DFT results

GaVI4 (space group P2/m)
functional: HSE
calculated least direct gap: 0.78 eV

Cs$_{2}$I$_{6}$LuNa (space group Fm$\bar{3}$m, no. 225)
functional: HSE
calculated least direct gap: 4.41 eV
calculated band gap with spin-orbit coupling: 4.15 eV
calculated least direct gap with spin-orbit coupling: 4.15 eV

Cl$_{6}$Cs$_{2}$SbTl (space group Fm$\bar{3}$m, no. 225)
functional: HSE
calculated least direct gap: 1.85 eV
calculated band gap with spin-orbit coupling: 1.21 eV
calculated least direct gap with spin-orbit coupling: 1.21 eV

C10H2F6 (space group P21/c)
functional: r²SCAN+rVV10
calculated least direct gap: 2.77 eV

Br$_{6}$Cd$_{2}$KNa (space group R3, no. 146)
functional: HSE
calculated least direct gap: 3.07 eV
calculated band gap with spin-orbit coupling: 2.99 eV

Cl$_{6}$Fr$_{2}$InY (space group Fm$\bar{3}$m, no. 225)
functional: HSE
calculated least direct gap: 4.00 eV
calculated band gap with spin-orbit coupling: 3.98 eV
calculated least direct gap with spin-orbit coupling: 3.98 eV

Cl$_{6}$Cs$_{2}$CuSc (space group Fm$\bar{3}$m, no. 225)
functional: HSE
calculated least direct gap: 3.81 eV
calculated band gap with spin-orbit coupling: 3.71 eV

C$_{2}$O$_{6}$V (space group P$\bar{1}$, no. 2)
functional: HSE
calculated least direct gap: 2.90 eV

GeNiO$_{6}$Tl$_{2}$ (space group C2/m, no. 12)
functional: r²SCAN+U
calculated least direct gap: 0.65 eV
calculated band gap with spin-orbit coupling: 0.61 eV

CN (space group Pnnm, no. 58)
functional: HSE
calculated least direct gap: 6.07 eV
calculated band gap with spin-orbit coupling: 5.22 eV

Br$_{10}$CoLa$_{6}$ (space group P$\bar{1}$, no. 2)
functional: HSE
calculated least direct gap: 0.87 eV

C$_{10}$H$_{10}$O$_{6}$ (space group P$\bar{1}$, no. 2)
functional: r²SCAN+rVV10
calculated least direct gap: 3.58 eV